DFT results

## bilayer of GaSe-type Ga2SSe (Se-Ga-Ga-S from the bottom) on ZrS2 in AbC CbbC stacking, stacking order: bottom → top, anions: uppercase, in-plane lattices: strained to match
HSE06-D3(BJ) on r²SCAN+rVV10 geometries results
remark: not checked against measurements
out-of-plane potential difference (top minus bottom, in vacuum): -111.3 mV

## a 5-layer stack of H-MoTe2 in AbA BcB CaC BcB CaC stacking, sites lettered from the bottom, anions in capitals
HSE06-D3(BJ) on r²SCAN+rVV10 geometries results
remark: not checked against measurements
out-of-plane potential difference (top minus bottom, in vacuum): -105.7 mV
2D electric polarization along the upward surface normal: -0.936 pC/m

## bilayer MgBr<sub>2</sub> (antiparallel, AbC AcB stacking), stacking sequence read from the bottom up, capital letters denote anions
rev-vdW-DF2 results
remark: not checked against measurements
out-of-plane potential difference (top minus bottom, in vacuum): -1.8 mV
interlayer shear mode frequency in the rigid-layer approximation: 14.4 cm-1
interlayer breathing frequency ω<sub>LB</sub> in the rigid-layer model: 31.2 cm-1
V<sub>top</sub> − V<sub>bottom</sub> (mean electrostatic potential at each layer's atoms): -1.6 mV

## a bilayer of H-MoSeTe (Se-Mo-Te from the bottom) in AbA BcB stacking, sites lettered from the bottom, anions in capitals
r²SCAN+rVV10 results
remark: not checked against measurements
out-of-plane potential difference (top minus bottom, in vacuum): 1375.3 mV
bottom-to-top interlayer electron transfer Δn: 6.51 ×10¹² cm⁻²